Calculated properties

| crystal | space group | system | functional | remark | result |
|---|---|---|---|---|---|
| In4La2CaSr | R-3m | Sn at the In position (SnIn) (14-fold site), on 1 of 16 sublattice sites | hybrid DFT (HSE06) | - | substitutional energy -0.4 eV |
| CuS2 | R-3m | (10-10)-oriented surface, slab thickness = 8.4 Å | hybrid DFT (HSE06) | doubtful: the cells may differ in a second way, such as a distortion that only some of them made, so their differences needn't come from the stated change | near-Fermi-level density of states (DOS, window half-width ≈ 0.2 eV) 0.216 states/eV per atom |
| Ca7Mg2N6 | C2/m | O substituting for N (5-fold site), 1 in 12 | hybrid DFT (HSE06) | - | theoretical largest energy gap near the Fermi level 1.239 eV; theoretical energy separation between the highest filled and lowest empty states 0.338 eV; total magnetization of the cell 1 μB; largest local spin magnetic moment μ_spin 0.041 μB |
| Zr3HfSe6Te2 | P3m1 | P at the Se position (PSe) (site 2 of 6), on 1 of 18 sublattice sites | r2SCAN+D3(BJ) | - | substitutional energy 1.6 eV |
| SrGeSe3 | C2/m | - | DFT (r2SCAN) | - | shortest interatomic distance 2.312 Å |
| MgLi2Br4 | Cmmm | I at the Br position (IBr) (5-fold site), 3.12% I substitution | DD-r2SCANH | - | theoretical largest energy gap near the Fermi level 7.160 eV; theoretical energy separation between the highest filled and lowest empty states 7.160 eV |
| Ni3Zr2HfMg3 | Amm2 | - | hybrid DFT (HSE06) | - | volume 17 Å³/atom |
| rutile SnO2 | - | Mg at the Sn position (MgSn), on 1 of 8 sublattice sites | LAK | doubtful: it includes the strain energy of another functional's geometry | substitutional energy 2.6 eV |